Calculated properties

ordered Cd0.5Mg0.5Se0.875Te0.125 [Pmm2] | PBEsol (remark: doubtful) | hole effective mass m_h* harmonically averaged over directions 0.380 m_0